Calculated properties

| formula | system | method | remark | result |
|---|---|---|---|---|
| amorphous InGaZnO4 of low density (5.24 g/cm³) | In atom (bonded to 5 O; 3.61 Å from the defect) at interstitial H (charge -1; as a hydroxyl; nearest metals Zn at 2.5 Å, In at 2.5 Å, In at 2.6 Å, Zn at 2.6 Å and In at 3.6 Å) | HSE06 on r2SCAN geometries | such values missed their lab check, which had only other elements; a learned potential made the glass; metals trap two of the electrons, and in HSE06 such forms are almost never as stable as charge +1; includes a lasting rearrangement of the glass | quadrupole coupling constant C_Q of ¹¹⁵In -392 MHz |
| an O vacancy with added 2 H near the interface of amorphous Al2O3 on amorphous SiO2 | 1.2 Å into the amorphous Al2O3 from interface 1 | r²SCAN | one site in one model; a metastable level in HSE06; the defect moves or rebonds away from this site; a nearby site is lower; a lower state of another sort isn't counted; the same calculation in HSE06 missed its lab check | trap energy E_T − E_V for the +1/0 transition, with respect to the a-Al2O3 valence band 0.82 eV |
| Si(100)-(2×1):Cl with one Cl per dimer atom | etch step (*Si)2(*SiCl)Si• + NF3(g) → (*Si)2(*SiCl)SiF + NF2(g) (the dangling bond taking F from NF3), in-plane cell area of 1.18 nm² | transition-state theory on rev-vdW-DF2//r2SCAN+rVV10 | r2SCAN+rVV10 missed its lab check on barriers; semilocal DFT tends to lower or remove radicals' barriers | log10 reaction rate (s⁻¹ per free site, from gas, 1 Torr, 25 °C) 4.3; log10 reaction rate (s⁻¹ per free site, from gas, 1 Torr, 250 °C) 3.7; log10 reaction rate (s⁻¹ per free site, from gas, 1 Torr, 600 °C) 3.6 |
| elementary step *SiH2Cl → *SiH2 + *Cl on the Ni/Si-terminated (010) facet of NiSi in the cell setting with b < a < c | - | rev-vdW-DF2 | - | stretched Si-Cl bond length in the TS geometry (bond breaking) 2.19 angstrom; transition-state imaginary-mode wavenumber with immobile slab atoms, sign dropped 20 1/cm; q_ads(TS), net Bader charge -0.19 e; ZPE difference between transition state and initial state -0.01 eV |